Calculated properties

crystal	system	functional	remark	result
a-Ga-Zn-O (cation ratio Ga:Zn = 1:1)	O atom (bonded to 2 Ga and 1 Zn; 2.24 Å from the defect) at an O vacancy holding one H (charge -1; as H on metal; the missing O was bonded to 2 Ga and 2 Zn; nearest metals Zn at 1.9 Å, Ga at 2.1 Å, Ga at 2.1 Å, Zn at 2.2 Å and Zn at 3.2 Å)	r2SCAN	such values missed their lab check; a learned potential made the glass; metals trap two of the electrons, and in HSE06 such forms are almost never as stable as charge +1	electric quadrupole coupling constant C_Q of the O-17 nucleus 5.53 MHz; asymmetry η_Q of the quadrupole coupling tensor 0.69
amorphous InGaZnO4 (cooled at 3 K/ps)	O atom (bonded to 2 In and 2 Ga; 3.95 Å from the defect) at interstitial H (charge +1; as a hydroxyl; nearest metals Ga at 2.5 Å, Ga at 2.5 Å, In at 2.7 Å, In at 2.7 Å and In at 3.0 Å)	r2SCAN	such values missed their lab check; a learned potential made the glass	electric quadrupole coupling constant C_Q of the O-17 nucleus 3.95 MHz; asymmetry η_Q of the quadrupole coupling tensor 0.84
amorphous oxide with a metal composition of In:Ga:Zn = 1:1:4	O atom (bonded to 4 Zn; 3.06 Å from the defect) at an O vacancy (charge 0; the missing O was bonded to 1 Ga and 2 Zn; nearest metals Zn at 1.5 Å, Ga at 1.6 Å, Zn at 1.8 Å, Zn at 3.4 Å and In at 3.6 Å)	HSE06 on r2SCAN geometries	such values missed their lab check; a learned potential made the glass	electric quadrupole coupling constant C_Q of the O-17 nucleus -1.67 MHz
amorphous oxide with a metal composition of In:Ga:Zn = 2:2:1	O atom (bonded to 2 In and 1 Ga; 3.95 Å from the defect) at interstitial H (charge +1; as a hydroxyl; nearest metals In at 2.4 Å, In at 2.6 Å, Ga at 2.7 Å, In at 3.1 Å and In at 3.3 Å)	LAK on r2SCAN geometries	such values missed their lab check; a learned potential made the glass; includes a lasting rearrangement of the glass	electric quadrupole coupling constant C_Q of the O-17 nucleus 4.89 MHz
amorphous oxide with a metal composition of In:Ga:Zn = 2:1:3	O atom (bonded to 1 In and 3 Zn; 2.69 Å from the defect) at an O vacancy holding one H (charge -1; as H on metal; the missing O was bonded to 2 In and 2 Zn; nearest metals Zn at 1.9 Å, In at 1.9 Å, Zn at 2.3 Å, In at 2.6 Å and Zn at 3.7 Å)	r2SCAN	such values missed their lab check; a learned potential made the glass; it may ionize in a larger cell; metals trap two of the electrons, and in HSE06 such forms are almost never as stable as charge +1	electric quadrupole coupling constant C_Q of the O-17 nucleus -1.99 MHz; asymmetry η_Q of the quadrupole coupling tensor 0.76
amorphous In-Ga-Zn oxide (In:Ga:Zn = 1:1:2)	O atom (bonded to 1 Ga and 2 Zn at 1.86 to 2.06 Å), defect-free, quenched sample 3	LAK on r2SCAN geometries	such values missed their lab check; a learned potential made the glass	electric quadrupole coupling constant C_Q of the O-17 nucleus 3.43 MHz
amorphous oxide with a metal composition of In:Ga:Zn = 1:3:6	O atom (bonded to 1 In, 1 Ga and 2 Zn; 3.22 Å from the defect) at an O vacancy holding two H (charge +2; as one H on metal and a hydroxyl; the missing O was bonded to 1 Ga and 3 Zn; nearest metals Ga at 1.8 Å, Zn at 2.1 Å, Zn at 2.3 Å, Zn at 2.8 Å and Zn at 3.3 Å)	r2SCAN	such values missed their lab check; a learned potential made the glass; the structure isn't a minimum in HSE06	electric quadrupole coupling constant C_Q of the O-17 nucleus -2.99 MHz; asymmetry η_Q of the quadrupole coupling tensor 0.24
amorphous oxide with a metal composition of In:Ga:Zn = 10:1:1	O atom (bonded to 3 In and 1 Ga at 1.95 to 2.64 Å), non-defective cell, melt-quench realization 3	LAK on r2SCAN geometries	such values missed their lab check; a learned potential made the glass	electric quadrupole coupling constant C_Q of the O-17 nucleus 3.47 MHz
a-In-Zn-O (cation ratio In:Zn = 1:3)	O atom (bonded to 1 In and 3 Zn; 2.95 Å from the defect) at an O vacancy holding one H (charge +1; as H on metal; the missing O was bonded to 1 In and 3 Zn; nearest metals Zn at 1.7 Å, In at 2.1 Å, Zn at 2.2 Å, Zn at 2.5 Å and Zn at 3.1 Å)	HSE06 on r2SCAN geometries	such values missed their lab check; a learned potential made the glass	electric quadrupole coupling constant C_Q of the O-17 nucleus 5.47 MHz
amorphous oxide with a metal composition of In:Ga:Zn = 3:1:1	O atom (bonded to 2 In, 1 Ga and 1 Zn; 2.78 Å from the defect) at interstitial H (charge -1; as a hydroxyl; nearest metals In at 2.7 Å, In at 2.7 Å, In at 3.0 Å, In at 3.3 Å and In at 3.5 Å)	LAK on r2SCAN geometries	such values missed their lab check; a learned potential made the glass; it may ionize in a larger cell; metals trap two of the electrons, and in HSE06 such forms are almost never as stable as charge +1; the sign means little, as η is near 1	electric quadrupole coupling constant C_Q of the O-17 nucleus -2.14 MHz
a-In-Ga-O (cation ratio In:Ga = 1:2)	O atom (bonded to 3 In and 1 Ga; 3.44 Å from the defect) at an O vacancy (charge +2; the missing O was bonded to 2 In and 1 Ga; nearest metals Ga at 2.1 Å, In at 2.4 Å, In at 2.7 Å, Ga at 3.0 Å and Ga at 3.4 Å)	r2SCAN	such values missed their lab check; a learned potential made the glass	electric quadrupole coupling constant C_Q of the O-17 nucleus 2.00 MHz; asymmetry η_Q of the quadrupole coupling tensor 0.86
amorphous-phase Ga₂O₃	O atom (bonded to 3 Ga; 3.38 Å from the defect) at an O vacancy holding two H (charge +2; as one H on metal and a hydroxyl; the missing O was bonded to 3 Ga; nearest metals Ga at 1.8 Å, Ga at 1.9 Å, Ga at 2.4 Å, Ga at 3.1 Å and Ga at 3.5 Å)	HSE06 on r2SCAN geometries	such values missed their lab check; a learned potential made the glass	electric quadrupole coupling constant C_Q of the O-17 nucleus 6.33 MHz
a-In-Ga-O (cation ratio In:Ga = 1:1)	O atom (bonded to 3 Ga; 3.24 Å from the defect) at interstitial H (charge +1; as a hydroxyl; nearest metals Ga at 2.4 Å, In at 2.6 Å, Ga at 2.9 Å, In at 3.0 Å and In at 3.2 Å)	r2SCAN	such values missed their lab check; a learned potential made the glass	electric quadrupole coupling constant C_Q of the O-17 nucleus 4.25 MHz; asymmetry η_Q of the quadrupole coupling tensor 0.68
amorphous oxide with a metal composition of In:Ga:Zn = 4:1:1	O atom (bonded to 4 In; 2.66 Å from the defect) at an O vacancy holding one H (charge +1; as H on metal; the missing O was bonded to 4 In; nearest metals In at 2.0 Å, In at 2.1 Å, In at 2.2 Å, In at 2.8 Å and In at 3.7 Å)	LAK on r2SCAN geometries	such values missed their lab check; a learned potential made the glass	electric quadrupole coupling constant C_Q of the O-17 nucleus -2.88 MHz
amorphous In-Zn oxide (In:Zn = 1:5)	O atom (bonded to 4 Zn at 1.91 to 2.34 Å), defect-free, quenched sample 2	r2SCAN with semicore states	such values missed their lab check; a learned potential made the glass	electric quadrupole coupling constant C_Q of the O-17 nucleus 2.88 MHz
a-In-Ga-O (cation ratio In:Ga = 3:1)	O atom (bonded to 3 Ga; 2.85 Å from the defect) at an O vacancy (charge 0; the missing O was bonded to 1 In and 2 Ga; nearest metals Ga at 2.0 Å, In at 2.0 Å, Ga at 2.7 Å, Ga at 3.2 Å and In at 3.5 Å)	HSE06 on r2SCAN geometries	such values missed their lab check; a learned potential made the glass	electric quadrupole coupling constant C_Q of the O-17 nucleus 4.93 MHz
amorphous oxide with a metal composition of In:Ga:Zn = 3:1:2	O atom (bonded to 3 In and 1 Zn; 3.26 Å from the defect) at interstitial H (charge +1; as a hydroxyl; nearest metals Ga at 2.4 Å, In at 2.6 Å, In at 2.6 Å, Zn at 2.7 Å and In at 2.8 Å)	LAK on r2SCAN geometries	such values missed their lab check; a learned potential made the glass	electric quadrupole coupling constant C_Q of the O-17 nucleus 2.90 MHz
amorphous oxide with a metal composition of In:Ga:Zn = 1:2:1	O atom (bonded to 1 In, 1 Ga and 1 Zn; 3.06 Å from the defect) at an O vacancy holding two H (charge 0; as two H on metals; the missing O was bonded to 1 In, 2 Ga and 1 Zn; nearest metals Ga at 1.8 Å, Ga at 2.1 Å, In at 2.1 Å, Zn at 2.6 Å and Zn at 3.6 Å)	HSE06 on r2SCAN geometries	such values missed their lab check; a learned potential made the glass	electric quadrupole coupling constant C_Q of the O-17 nucleus 5.27 MHz
amorphous oxide with a metal composition of In:Ga:Zn = 4:2:3	O atom (bonded to 1 In and 3 Zn; 3.56 Å from the defect) at interstitial H (charge -1; as a hydroxyl; nearest metals Zn at 2.3 Å, Ga at 2.3 Å, Zn at 2.6 Å, Zn at 2.7 Å and In at 2.7 Å)	HSE06 on r2SCAN geometries	such values missed their lab check; a learned potential made the glass; metals trap two of the electrons, and in HSE06 such forms are almost never as stable as charge +1	electric quadrupole coupling constant C_Q of the O-17 nucleus -1.22 MHz
amorphous Ga-Zn oxide (Ga:Zn = 5:1)	O atom (bonded to 1 Ga and 2 Zn; to 2 Ga and 2 Zn without the defect; 2.58 Å from the defect) at an O vacancy holding one H (charge +1; as H on metal; the missing O was bonded to 2 Ga and 2 Zn; nearest metals Ga at 1.9 Å, Zn at 2.0 Å, Zn at 2.3 Å, Ga at 2.4 Å and Ga at 3.2 Å)	LAK on r2SCAN geometries	such values missed their lab check; a learned potential made the glass	electric quadrupole coupling constant C_Q of the O-17 nucleus 4.99 MHz
amorphous In-Ga-Zn oxide (In:Ga:Zn = 3:2:1)	O atom (bonded to 3 In and 1 Ga; 3.33 Å from the defect) at an O vacancy holding one H (charge -1; as H on metal; the missing O was bonded to 2 In and 2 Ga; nearest metals In at 2.0 Å, In at 2.3 Å, Ga at 2.3 Å, Ga at 2.3 Å and In at 2.9 Å)	LAK on r2SCAN geometries	such values missed their lab check; a learned potential made the glass; it may ionize in a larger cell; metals trap two of the electrons, and in HSE06 such forms are almost never as stable as charge +1	electric quadrupole coupling constant C_Q of the O-17 nucleus 1.19 MHz
amorphous oxide with a metal composition of In:Ga:Zn = 2:1:1	O atom (neighbours Ga at 1.92 Å (which has 6 O), In at 2.01 Å (5 O), In at 2.06 Å (4 O); 3.33 Å from the defect) at an O vacancy holding one H (charge -1; as H on metal; the missing O was bonded to 3 In and 1 Zn; nearest metals Zn at 1.9 Å, In at 2.2 Å, In at 2.2 Å, In at 2.8 Å and Zn at 3.5 Å)	LAK on r2SCAN geometries	such values missed their lab check; a learned potential made the glass; it may ionize in a larger cell; metals trap two of the electrons, and in HSE06 such forms are almost never as stable as charge +1	electric quadrupole coupling constant C_Q of the O-17 nucleus 3.89 MHz; asymmetry η_Q of the quadrupole coupling tensor 0.59
amorphous-phase In₂O₃	O atom (bonded to 4 In; 3.38 Å from the defect) at interstitial H (charge -1; as a hydroxyl; nearest metals In at 2.6 Å, In at 2.7 Å, In at 2.7 Å, In at 2.8 Å and In at 2.9 Å)	r2SCAN	such values missed their lab check; a learned potential made the glass; it may ionize in a larger cell; metals trap two of the electrons, and in HSE06 such forms are almost never as stable as charge +1	electric quadrupole coupling constant C_Q of the O-17 nucleus -1.51 MHz; asymmetry η_Q of the quadrupole coupling tensor 0.84
a-In-Ga-O (cation ratio In:Ga = 1:5)	O atom (bonded to 3 Ga; 3.00 Å from the defect) at an O vacancy holding one H (charge +1; as H on metal; the missing O was bonded to 3 Ga; nearest metals Ga at 2.0 Å, Ga at 2.2 Å, Ga at 2.7 Å, Ga at 3.0 Å and Ga at 3.3 Å)	HSE06 on r2SCAN geometries	such values missed their lab check; a learned potential made the glass; includes a lasting rearrangement of the glass	electric quadrupole coupling constant C_Q of the O-17 nucleus 5.69 MHz
amorphous In-Zn oxide (In:Zn = 1:1)	O atom (bonded to 3 In and 1 Zn at 2.04 to 2.23 Å), defect-free, quenched sample 3	r2SCAN	such values missed their lab check; a learned potential made the glass	electric quadrupole coupling constant C_Q of the O-17 nucleus 2.28 MHz; asymmetry η_Q of the quadrupole coupling tensor 0.69